First-principles data

HfN2W in P3, trigonal, neutral W-site vacancy (V(W)) (6-fold site), 36-atom simulation cell; PBE; electronic density of states near the Fermi level (within about 0.4 eV): 0.249 states/eV per atom
VNbS4 in P-6m2, W substituting for Nb, 1 in 4; rVV10; electronic density of states near the Fermi level (within about 0.4 eV): 0.512 states/eV per atom; spin polarisation near the Fermi level: -17.98 %; total spin magnetic moment of the cell: 3.787 μB; maximum local spin moment: 0.892 μB
Hf6N7Nb in R-3m, rhombohedral, substitutional O impurity at the N site (O(N)) (site 2 of 4), x_O = 14.3%; PBE (remark: doubtful: the average over energy may be far from the value at the Fermi level itself, and can even change the other way); electronic density of states near the Fermi level (within about 0.4 eV): 0.343 states/eV per atom
GePt2Si in Pmc2_1, orthorhombic, substitutional Sb impurity at the Ge site (Sb(Ge)), sublattice concentration 1/8; PBEsol; electronic density of states near the Fermi level (within about 0.4 eV): 0.272 states/eV per atom
Hf2N5TiZr2 in R3m, rhombohedral, substitutional Sn impurity at the Hf site (Sn(Hf)) (site 2 of 2), sublattice concentration 1/8; PBEsol; electronic density of states near the Fermi level (within about 0.4 eV): 0.340 states/eV per atom
GeSi in Iba2, orthorhombic, substitutional As impurity at the Ge site (As(Ge)), sublattice concentration 1/16; GFN1-xTB (tight binding); electronic density of states near the Fermi level (within about 0.4 eV): 0.203 states/eV per atom
AsSbSeTe2 in Imm2, orthorhombic; PBE; electronic density of states near the Fermi level (within about 0.4 eV): 0.565 states/eV per atom
FeB-type TiSi in Pnma; rSCAN; electronic density of states near the Fermi level (within about 0.4 eV): 0.366 states/eV per atom